| formula | space group | case | method | remark | result |
|---|---|---|---|---|---|
| bare Rh(111) | - | N atom (in C6H18HfN3; bonded to 2 C and Hf, and to Rh of the surface; one of 2 alike) of the adsorbed product of the step Hf(NMe2)4 → Hf(NMe2)3* + NMe2*, coverage 1.01 per nm² | PBEsol ΔSCF on r2SCAN+rVV10 geometries | not checked against measurements; the product may have lower forms | N 1s CLS (reference: N bonded to 2 C and Hf in gaseous Hf(NMe2)4, adsorbate-free surface WF added) 0.78 eV |
| BN | F-43m, cubic | nearest-neighbor C(N)–Va(N) pair, charge +2, atom: N with 4 B at 1.47 to 1.64 Å, 2.5 Å from the defect | r2SCAN ΔSCF | such values missed their lab check | change in nitrogen 1s binding energy from its perfect-crystal value 1.68 eV; initial-state term of ΔEB(N 1s) (defective minus perfect crystal) 1.76 eV; final-state contribution to the N 1s core-level shift relative to the perfect crystal -0.08 eV |
| Si₃N₄-covered Si(001) | - | N atom (bonded to 1 H at 1.02 Å and 2 Si at 1.70 to 1.72 Å; at the interface) in a stack | HSE06 ΔSCF | atoms' shifts narrowly missed their lab check; one small model of the interface | N 1s binding energy shift relative to the average inside the amorphous Si₃N₄ -0.51 eV |
| Si3N4 on the polar faces of Al0.25Ga0.75N | - | N atom (bonded to 1 H at 1.02 Å, 2 Si at 1.82 Å and 1 Ga at 2.01 Å; bonded to the added H; 1.2 Å into the amorphous Si3N4 from the interface at the metal face (0001) of Al0.25Ga0.75N) at interstitial H (charge +1; 1.5 Å into the amorphous Si3N4 from the interface at the metal face (0001) of Al0.25Ga0.75N) in a stack | PBEsol ΔSCF on HSE06 geometries | atoms' shifts narrowly missed their lab check; one small model of the interface; includes this model's interface dipole | N 1s BE shift (reference: mean line position inside defect-free Al₀.₂₅Ga₀.₇₅N) 2.06 eV; ΔE_init(N 1s) relative to the mean binding energy inside defect-free Al₀.₂₅Ga₀.₇₅N 1.32 eV; final-state contribution to the N 1s binding-energy shift relative to the mean line inside defect-free Al₀.₂₅Ga₀.₇₅N 0.74 eV |
| clean Si(100)-p(2×2) surface with asymmetric dimers | - | N atom (bonded to 2 C and Si) of intact adsorbed SiH(NMe2)3, at a coverage of 0.85/nm² | HSE06 ΔSCF on r2SCAN+rVV10 geometries | not checked against measurements; at best metastable, as a reacted form is lower | ΔEB(N 1s) relative to gas-phase 3DMAS (N bound to 2 C and Si) 1.65 eV |
| 2H-MoS₂ | - | nearest-neighbor N(S)–P(S) pair, 2H polytype, at the measured lattice, charge 0, atom: N with 3 Mo at 2.00 Å and 1 P at 2.02 Å, part of the defect | r2SCAN ΔSCF | such values missed their lab check | N 1s core-level binding energy shift relative to substitutional N on the S site in charge state -1 2.16 eV; N 1s initial-state CLS vs. N_S (q = -1) 2.08 eV; final-state screening term in ΔEB(N 1s) relative to N_S(q = -1) 0.08 eV |
| hydroxylated α-cristobalite SiO₂(101) (single silanols, 4.9 OH/nm²) | - | N atom (in C12H34N4Zr; bonded to 2 C and Zr; one of 2 alike) of reacted Zr(NEtMe)4 (turned into C12H34N4Zr (with H2 from the slab, on O)), at a coverage of 0.61/nm² | PBEsol ΔSCF on r2SCAN+rVV10 geometries | not checked against measurements; other products may be lower | N 1s binding energy shift relative to N bonded to 2 C and Zr in gas-phase TEMAZ 0.97 eV |
| amorphous Al2O3 with 7.2 OH per nm² | - | N atom (bonded to 2 C and Si) of intact adsorbed SiH2(NMe2)2, coverage 0.90 per nm² | PBEsol ΔSCF on r2SCAN+rVV10 geometries | not checked against measurements; one small patch, and a learned potential made the glass; the surface is metastable, as it has a lower form | core-level N 1s binding-energy shift (relative to N bonded to 2 C and Si in gaseous SiH2(NMe2)2) 0.29 eV |
| bare RuAl(110) | - | N atom (bonded to 2 H and C, and to Ru of the surface) of intact adsorbed MeNH2, coverage 1.00 per nm² | r2SCAN ΔSCF on r2SCAN+rVV10 geometries | not checked against measurements | core-level N 1s binding-energy shift (relative to N bonded to 2 H and C in gaseous MeNH2, after adding the adsorbate-free surface's work function) -0.27 eV; initial-state part of the N 1s shift (relative to N bonded to 2 H and C in gaseous MeNH2, after adding the adsorbate-free surface's work function) 2.79 eV; final-state (screening) part of the N 1s shift (relative to N bonded to 2 H and C in gaseous MeNH2, after adding the adsorbate-free surface's work function) -3.06 eV |
| clean surface of InGaZnO₄ in the amorphous phase | - | N atom (in C8H24N4Ta; bonded to 2 C and Ta; N-C 1.45 Å, N-Ta 2.05 Å) of the adsorbed product of the step Ta(NMe2)5 → Ta(NMe2)4* + NMe2*, at a coverage of 0.86/nm² | r2SCAN ΔSCF on r2SCAN+rVV10 geometries | not checked against measurements; one small patch, and a learned potential made the glass; the product may have lower forms | core-level N 1s binding-energy shift (relative to N bonded to 2 C and Ta in gaseous Ta(NMe2)5, the mean over its unlike such atoms) 0.75 eV; initial-state part of the N 1s shift (relative to N bonded to 2 C and Ta in gaseous Ta(NMe2)5, the mean over its unlike such atoms) 1.56 eV; final-state (screening) part of the N 1s shift (relative to N bonded to 2 C and Ta in gaseous Ta(NMe2)5, the mean over its unlike such atoms) -0.81 eV |
| beta-Si3N4 | P63/m | C on N's site next to Ti on Si's site, charge -1, on the N site with 3 Si at 1.73 to 1.74 Å, atom: N with 2 Si at 1.68 to 1.69 Å and 1 Ti at 1.91 Å, 1.9 Å from the defect | PBEsol ΔSCF on r2SCAN geometries | such values missed their lab check | N 1s core-level shift relative to the same site in the perfect crystal -1.36 eV; N 1s BE shift referenced to the mean over N sites in the pristine host -1.65 eV |
| amorphous HfO₂ bearing 6.7 OH groups per square nanometer | - | N atom (bonded to 2 C and Sn; accepting an H bond from O) of intact adsorbed Sn(NMe2)4, at a coverage of 0.84/nm² | HSE06 ΔSCF on r2SCAN+rVV10 geometries | not checked against measurements; one small patch, and a learned potential made the glass; at best metastable, as a reacted form is lower; a bond of the surface opens | ΔBE(N 1s) relative to N bound to 2 C and Sn in TDMASn vapor -0.15 eV |
| Si₄O₅N₂-covered Si(001) | - | N atom (bonded to 3 Si at 1.74 to 1.79 Å; 2.6 Å from the defect's centre; 0.3 Å into the amorphous Si4O5N2 from the interface) at an O vacancy (charge 0; 2.7 Å into the amorphous Si4O5N2 from the interface) in a stack | r2SCAN ΔSCF on HSE06 geometries | atoms' shifts narrowly missed their lab check; one small model of the interface | N 1s XPS peak shift toward higher binding energy from the average position inside the amorphous Si₄O₅N₂ before the defect is introduced -0.69 eV |
| bare CoSi2(111), ending in a Si-Co-Si trilayer | - | N atom (bonded to 3 Si of the surface) of adsorbed atomic N, coverage 0.91 per nm² | PBEsol ΔSCF on r2SCAN+rVV10 geometries | not checked against measurements; a bond of the surface opens | N 1s binding energy shift relative to N bonded to 3 H in gas-phase NH₃, with the work function of the adsorbate-free surface added -3.50 eV |
| SiO2 on Si3N4 (model 2) | - | N atom (bonded to 1 H at 1.01 Å and 2 Si at 1.72 to 1.74 Å; 3.6 Å into the amorphous Si3N4 from the interface) in a stack | PBEsol ΔSCF on HSE06 geometries | atoms' shifts narrowly missed their lab check; one small model of the interface | N 1s binding energy shift relative to the average inside the amorphous Si₃N₄ 0.24 eV; initial-state shift ΔEB of the N 1s level relative to its mean in the interior of the amorphous Si₃N₄ -0.22 eV; final-state part of the N 1s CLS (vs. a-Si₃N₄ interior mean) 0.46 eV |
| Ru(0001) (clean surface) | - | N atom (in N2; bonded to N) of reacted N2O (split into N2 (on Ru) and O (on Ru)), at a coverage of 0.99/nm² | RPBE ΔSCF on r2SCAN+rVV10 geometries | not checked against measurements; other products may be lower | core-level N 1s binding-energy shift (relative to N bonded to N and O in gaseous N2O, after adding the adsorbate-free surface's work function) -8.75 eV |